DFT results

Compound; Space group; Case; lab value; Method; Remark; Result
wurtzite MgSe; -; -; MgSe (zinc blende, F-43m): band gap = 4.05 eV (300 K); HSE06 hybrid DFT; -; "calculated widest gap near the Fermi level 3.639 eV; calculated gap between filled and empty levels 3.639 eV"
Mn2Cu2N; P4/mmm; -; -; HSE06 hybrid DFT; -; net magnetic moment 1.6 μB per atom
BaSrGa4O8; Imm2; neutral vacancy on the O sublattice (V(O)) (site 1 of 3), 28-atom cell, μi = μi(pure element); -; r2SCAN+D3(BJ)-ATM; -; formation energy 4.3 eV
Co2PdNi; P3m1; Cu-for-Pd substitution (Cu(Pd)) (next to 3 Co and 9 Pd), x_Cu = 25%; -; DFT (PBEsol); doubtful: the average over energy may be far from the value at the Fermi level itself, and can even change the other way; density of states within about 0.4 eV of the Fermi level 1.055 states/eV per atom
Tl2PdHg2Cl8; C2/m; Cd substituting for Tl, 1 in 4; -; TASK; doubtful; "net spin moment of the cell 0.994 μB; largest spin moment on one atom 0.471 μB"
Sc8C4N; R-3m; O-for-N substitution (O(N)), 1-in-4 replacement; -; HLE17; doubtful: the average over energy may be far from the value at the Fermi level itself, and can even change the other way; density of states within about 0.4 eV of the Fermi level 0.603 states/eV per atom
Co3NiCu3; I4mm; (100) face, film thickness 5.0 Å; -; r2SCAN meta-GGA; -; work function 4.6 eV
CdMg2Zn2O5; C2; -; -; N12; -; mean electron effective mass 0.27 electron masses
La2Ir3PtSn4; P-4m2; neutral vacancy on the La sublattice (V(La)), 30 atoms/cell; -; rev-vdW-DF2; -; density of states within about 0.4 eV of the Fermi level 0.674 states/eV per atom
MgScRhZn; F-43m; Pt-for-Rh substitution (Pt(Rh)), 1-in-8 replacement; -; r2SCAN+SOC; -; density of states within about 0.4 eV of the Fermi level 0.557 states/eV per atom
LaPdCuSn2; P4/nmm; (100) face, film thickness 9.0 Å; -; r2SCAN meta-GGA; -; surface energy 1.0 J/m²
LaY4Al2; R-3m; (10-11) face, film thickness 13.5 Å; -; HISS; doubtful: it includes the strain energy of another functional's geometry; surface energy 1.0 J/m²
CuAlSTe; Cc; (010) surface, 15.9 Å film; -; DFT (PBEsol); -; ionization potential 5.3 eV
Sr2Zn3Ga5; P-4m2; neutral Zn vacancy (5-fold site), 30-atom cell, from the pure elements; -; r2SCAN+D3(BJ)-ATM; -; formation energy 1.4 eV
SbTe; P-3m1; Pt-for-Sb substitution (Pt(Sb)) (site 3 of 3), 1-in-18 replacement; -; r2SCAN+D3(BJ); -; calculated gap between filled and empty levels 0.000 eV
FrTl2Cl3; I4/mmm; -; -; r2SCAN meta-GGA; -; calculated smallest direct gap 3.556 eV
SrPt4Sb4P2; Cc; -; -; r2SCAN meta-GGA; -; formation energy -0.7 eV per atom
MgLu2Ge2; P4/mbm; (100) surface, 10.6 Å film; -; HSE06 hybrid DFT; -; calculated band gap 0.0 eV
Sc4BiS2; P21/m; neutral vacancy on the Sc sublattice (V(Sc)) (4-fold site), 28-atom cell, μi = μi(pure element); -; HSE06 hybrid DFT; doubtful: it includes the strain energy of another functional's geometry; formation energy 1.3 eV
Ni2AuGa; -; (100) film, slab thickness of about 9 Å, surface indexed in the ordered cell; -; optB88-vdW; -; work function 4.4 eV
Sr2Ca6SiGe3; Pm; -; -; r2SCAN meta-GGA; -; mean electron effective mass 0.26 electron masses
Ir2NiGa; Fm-3m; Pt-for-Ir substitution (Pt(Ir)), 1-in-16 replacement; -; r2SCAN meta-GGA; -; "lattice constant a 5.962 Å; mean distance from the doped site to its 8 nearest neighbours 2.592 Å; change in volume per atom 0.249 %"
HfNi6Ga6; C2/m; Ge-for-Ga substitution (Ge(Ga)) (site 3 of 3), 1-in-12 replacement; -; DFT (PBEsol); -; density of states within about 0.4 eV of the Fermi level 0.609 states/eV per atom
GaAs; P42/mnm; -; GaAs (F-43m): band gap = 1.42 eV (300 K); HSE06 hybrid DFT; -; calculated smallest direct gap 1.319 eV
YPd8Ga4; C2/m; neutral Y-on-Ga antisite (Y(Ga)), 26 atoms/cell; -; r2SCAN meta-GGA; -; density of states within about 0.4 eV of the Fermi level 0.366 states/eV per atom
Cs2PdBi2; Cmcm; (010) face, film thickness 15.1 Å; -; HSE06 hybrid DFT; -; electron affinity 1.7 eV
Ag6Zn6Sn; C2/m; Cd-for-Ag substitution (Cd(Ag)) (site 3 of 3), 1-in-12 replacement; -; OFR2; doubtful: the cells may differ in a second way, such as a distortion that only some of them made, so their differences needn't come from the stated change; density of states within about 0.4 eV of the Fermi level 0.252 states/eV per atom
L10 VRh; -; Mo-for-vanadium substitution (Mo(V)), 1-in-16 replacement; -; DFT (PBEsol); -; density of states within about 0.4 eV of the Fermi level 1.046 states/eV per atom
SrIr4In6; I-42m; (001) face, film thickness 10.0 Å; -; r2SCAN meta-GGA; -; "mean distance to the nearest neighbour 2.700 Å; distance between the film's outermost nuclei 9.003 Å; shortest distance between two atoms 2.585 Å"
SrY2O4; Fd-3m; Ca substituting for Y, 1 in 8; -; r2SCAN meta-GGA; -; "net spin moment of the cell 0.992 μB; largest spin moment on one atom 0.121 μB"
NaLiNb2Te4; C2/m; -; -; HSE06 hybrid DFT; -; calculated band gap 0.8 eV
Y2ZrInC; P4/mmm; Ag-for-In substitution (Ag(In)), 1-in-6 replacement; -; MVS; -; density of states within about 0.4 eV of the Fermi level 0.461 states/eV per atom